Calculated properties

r2SCAN predicts that Al3Co6CuW2 (I4mm) has a V/N of 11.7 Å³ per atom.
PBEsol predicts that MoP4TaW2 (Pmm2) has a V/N of 14.5 Å³ per atom.